According to rev-vdW-DF2, an isolated sheet of monoclinic Mo2S3Se [Cm] (1 layer thick) has a formation energy of -0.9 eV/atom.

According to r²SCAN, P_Si (site 4 of 7) in monoclinic GeSi7 [Pm] (3.57% P-doped) has a lattice constant a of 6.330 Å, a lattice constant b of 3.869 Å, a lattice constant c of 6.622 Å, a mean distance from the doped site to its 4 nearest neighbours of 2.345 Å and a change in volume per atom of -0.597 %.

At the r²SCAN level, N substituting for C in Y3InC [Pm-3m] (12.5% N) shows a lattice constant a of 4.905 Å, a mean distance from the doped site to its 6 nearest neighbours of 2.447 Å and a change in volume per atom of -0.836 %.

At the HSE06@PBE level, an isolated sheet of Bi2Sb2S3Te3 (remark: doubtful) shows an ionization potential of 5.7 eV.

According to GGA-PBE, N_O in hexagonal La2O3 (lanthanum oxide) [P6/mmm] (1/18 substitution) has a substitution energy of 5.4 eV.

At the r²SCAN level, V_Ru[0] in rhombohedral RuNiGe4 (ruthenium nickel germanide) [R-3m] (relative to the pure elements, supercell of 24 atoms) (remark: doubtful: it includes the strain energy of another functional's geometry) shows a formation energy of 1.0 eV.

At the HSE06@PBE level, the (11-20) surface of BaSrF4 [R-3m] (4.3 Å film) shows an ionization potential of 8.7 eV.

At the GGA-PBEsol level, a neutral Al vacancy (site 3 of 3) in Al3BAs4 [R3m] (32-atom cell, from the pure elements) (remark: doubtful) shows a formation energy of 3.0 eV.